According to r²SCAN with semicore states, an In atom (bonded to 6 O at 2.09 to 2.26 Å) in amorphous In-Zn oxide (In:Zn = 2:1) (defect-free, quenched sample 6) (remark: such values missed their lab check, which had only other elements; a learned potential made the glass) has a ¹¹⁵In quadrupole coupling C_Q (eQV_zz/h) of 210 MHz.
According to r²SCAN with semicore states, an In atom (bonded to 5 O at 2.04 to 2.23 Å) (the lower in coupling of 2 such) in amorphous InZnO_x (In/Zn = 5/1) (pristine structure from quench run 5) (remark: such values missed their lab check, which had only other elements; a learned potential made the glass) has a ¹¹⁵In quadrupole coupling C_Q (eQV_zz/h) of 74 MHz.
At the HSE06 on r²SCAN geometries level, an In atom (bonded to 5 O; 2.48 Å from the defect) at interstitial H (charge -1; as H on metal; nearest metals Ga at 1.5 Å, In at 2.5 Å, Ga at 2.8 Å, Ga at 2.9 Å and Ga at 3.2 Å) in amorphous InGaO_x (In/Ga = 1/5) (remark: such values missed their lab check, which had only other elements; a learned potential made the glass; usually not the lowest form at this charge) shows a ¹¹⁵In quadrupole coupling C_Q (eQV_zz/h) of 131 MHz.
According to LAK on r²SCAN geometries, an In atom (bonded to 5 O; 3.69 Å from the defect) at an O vacancy (charge +2; the missing O was bonded to 3 Zn; nearest metals Zn at 2.1 Å, Zn at 2.2 Å, Zn at 2.8 Å, Zn at 2.8 Å and Zn at 3.2 Å) in amorphous InZnO_x (In/Zn = 1/2) (remark: such values missed their lab check, which had only other elements; a learned potential made the glass) has a ¹¹⁵In quadrupole coupling C_Q (eQV_zz/h) of 291 MHz.